compound; space group; case; functional; computed bandgap [eV]
Li12As2BiP; No. 44; uniaxial strain ∥ [010]: -2.4%; PBE0-1/3; 1.90
TaMoRuCo4Rh; Amm2; -; MS-PBEl; 0.00